Calculated properties

* hexagonal TaNi₆Zn (space group No. 187), V_Ni (q = 0) (site 1 of 2), 24-atom cell: HSE06 (remark: doubtful: the average over energy may be far from the value at the Fermi level itself, and can even change the other way) density of states within about 0.4 eV of the Fermi energy 0.329 states/eV per atom